Calculated properties

* Y2SnTe4 (100) surface (C2/m), outermost layer half a layer of Sn, subsurface Te, from the bulk band edges: HSE06 hybrid DFT ionization potential 4.7 eV
* La2MgTiO6 (P21/c), (10-1) surface, ending in O over O and O: r2SCAN meta-GGA E − E_VBM of occupied surface states 0.31 eV, average surface stress (fxx + fyy)/2 (positive in tension) 2.0 N/m
* Ba2GaGeN (P21/m), vanadium-for-gallium substitution, growth conditions most conducive to defect formation: r²SCAN+rVV10 with HSE06 band edges (remark: further charges may be stable) formation energy ΔEf with the Fermi level at the center of the bandgap 3.17 eV
* wurtzite BeO, cadmium–vacancy pair moving on the beryllium sublattice, q=-2: HSE06 hybrid DFT Em in the (0 0 1) plane 2.11 eV, highest TS energy among impurity hops 0.36 eV